Within r2SCAN+rVV10, TaCl5 adsorbed on a full inhibitor layer of aniline (bound by aniline → C6H6N* + ½ H2; 1.9 per nm²), less one molecule per cell, on clean ruthenium (0001) surface (in-plane cell area 1.57 nm²) is found to have a shortest distance from the molecule's Cl to the surface's Ru of 2.43 Å, a shortest distance from the molecule's Ta to the surface's Ru of 2.52 Å, a height of the precursor's Ta above the undisturbed layer's top heavy atom of 0.0 Å and a net Bader charge of the adsorbed molecule of -0.89 e.